Compound; Case; Functional; Remark; Core-level O 1s binding energy (from the vacuum level of the adsorbate-free surface, calibrated to one measured line) [eV]; Core-level O 1s binding-energy shift (relative to the substrate's own line) [eV]
dried non-crystalline SiO2 with strained, surface-exposed Si and free OH at an areal density of 1.4 nm⁻²; "surface O atom (bonded to Si, and to Zr of the adsorbate; 0.4 Å below the adsorbate-free surface's top heavy atom) beside reacted Zr(NEtMe)4 (split into C9H24N3Zr (on O and Si) and C3H8N (on Si)), adsorption density 0.69 nm⁻²"; PBEsol ΔSCF on r²SCAN+rVV10 geometries; "its lab check passed, but had no case like this; one small patch, and a learned potential made the glass; the surface is metastable, as it has a lower form; other products may be lower"; 535.43; -2.74